Computed values

revPBE predicts that MnZn<sub>3</sub> [No. 123] (+0.75% biaxial strain in the (100) plane) has a D(E) averaged from about 0.4 eV below to about 0.4 eV above E<sub>F</sub> of 0.431 states/eV per atom and a highest spin magnetic moment among all atomic sites of 3.118 μB. Experiment gives unstrained MnZn3 (α) an ordered moment of 2.5 μB (for Mn, neutron diffraction).

WC gives Ta2WCo9 [R3m] (+0.75% uniaxial strain along [0001]) a D(E) averaged from about 0.4 eV below to about 0.4 eV above E<sub>F</sub> of 0.959 states/eV per atom.

DFT (LDA) gives TiHf2NbO8 [Cmm2] (+1.5% shear strain between [001] and [100]) (remark: doubtful) a D(E) averaged from about 0.4 eV below to about 0.4 eV above E<sub>F</sub> of 0.352 states/eV per atom and a spin polarisation near the Fermi level of 35.84 %.

DFT-PBEsol gives Ta<sub>6</sub>C<sub>5</sub> [No. 12] (on the lattice of Mo6C5) a D(E) averaged from about 0.4 eV below to about 0.4 eV above E<sub>F</sub> of 0.290 states/eV per atom.

DFT (LDA) gives NbSSe [No. 164] (P-3m1 order with 10% unlike pairs) (remark: doubtful) a D(E) averaged from about 0.4 eV below to about 0.4 eV above E<sub>F</sub> of 0.690 states/eV per atom.

DFT-PBE gives MgAl<sub>3</sub>B<sub>8</sub> [No. 47] a D(E) averaged from about 0.4 eV below to about 0.4 eV above E<sub>F</sub> of 0.104 states/eV per atom.

PBE+D3(BJ) gives Zr<sub>3</sub>SnS<sub>8</sub> [No. 44] (on the lattice of Mo3SnS8) a D(E) averaged from about 0.4 eV below to about 0.4 eV above E<sub>F</sub> of 0.292 states/eV per atom.

optB88-vdW predicts that W<sub>2</sub>Mo<sub>2</sub>Se<sub>3</sub>Te<sub>5</sub> [No. 6] (+0.75% biaxial strain in the (001) plane) has a D(E) averaged from about 0.4 eV below to about 0.4 eV above E<sub>F</sub> of 0.310 states/eV per atom.

DFT-PBEsol predicts that InNbC<sub>2</sub> [No. 156] (P3m1 order with 38% unlike pairs) has a D(E) averaged from about 0.4 eV below to about 0.4 eV above E<sub>F</sub> of 0.178 states/eV per atom and a total-energy difference E − E(ordered P63mc) of 40.44 meV per atom.

DFT (LDA) gives FePt<sub>2</sub>Ni<sub>9</sub> [No. 123] (+2% uniaxial strain along [001]) a D(E) averaged from about 0.4 eV below to about 0.4 eV above E<sub>F</sub> of 1.404 states/eV per atom, a spin polarisation near the Fermi level of -46.45 % and a highest spin magnetic moment among all atomic sites of 2.812 μB.

DFT-r2SCAN predicts that Ta3Nb3V2N8 [P3m1] has a D(E) averaged from about 0.4 eV below to about 0.4 eV above E<sub>F</sub> of 0.105 states/eV per atom.

DFT (LDA) gives Cd<sub>2</sub>PbO<sub>4</sub> [No. 55] a D(E) averaged from about 0.4 eV below to about 0.4 eV above E<sub>F</sub> of 0.034 states/eV per atom.

optB88-vdW predicts that Ta2W2Se5Te3 [P3m1] (+4.5% biaxial strain in the (0001) plane) (remark: doubtful: the average over energy may be far from the value at the Fermi level itself, and can even change the other way) has a D(E) averaged from about 0.4 eV below to about 0.4 eV above E<sub>F</sub> of 0.394 states/eV per atom.

PBE+D3(BJ) gives TaW<sub>3</sub>S<sub>2</sub>Se<sub>6</sub> [No. 6] a D(E) averaged from about 0.4 eV below to about 0.4 eV above E<sub>F</sub> of 0.253 states/eV per atom.

DFT-PBE predicts that Hf<sub>3</sub>TiSi<sub>8</sub> [No. 21] (+3% biaxial strain in the (001) plane, other dimensions held) has a D(E) averaged from about 0.4 eV below to about 0.4 eV above E<sub>F</sub> of 0.361 states/eV per atom, a strain energy of 29.49 meV per atom and a mean biaxial stress (tension positive) of 9.354 GPa.

DFT-PBEsol gives Ti<sub>4</sub>Co<sub>7</sub>Ge<sub>6</sub> [No. 229] (+2% uniaxial strain along [111]) (remark: doubtful) a D(E) averaged from about 0.4 eV below to about 0.4 eV above E<sub>F</sub> of 0.630 states/eV per atom.